r²SCAN+rVV10 run on CrPSeS₃ (C2/m) finished: ΔHf = -0.58 eV atom⁻¹
r²SCAN run on Sr₃BO₃As (P6₃/mmc), evaluated at temperature T = 600 K finished: phonon thermal conductivity = 1.5 W/(m·K), lattice thermal conductivity κl in the absence of isotopic disorder = 1.5 W/(m·K), lattice thermal conductivity at a grain size of 100 nm = 1.3 W/(m·K), lattice heat diffusivity = 0.76 mm²/s, volumetric heat capacity at constant volume = 1.92 MJ/(m³ K), heat-capacity-weighted phonon–phonon linewidth in per cent of frequency = 5.0
r²SCAN run on Cu₃AsSe₂S₂ (C2) finished: average self-force constant of Cu = 71 N/m, average self-force constant of As = 170 N/m, average self-force constant of Se = 119 N/m, average self-force constant of S = 130 N/m
r²SCAN+rVV10 run on Mg₂TeSe (P3m1) finished: F_vib(50 K) = 31 meV per atom, F_vib(100 K) = 26 meV per atom, F_vib(200 K) = 5 meV per atom, F_vib(298 K) = -26 meV per atom, F_vib(600 K) = -165 meV per atom, F_vib(1000 K) = -409 meV per atom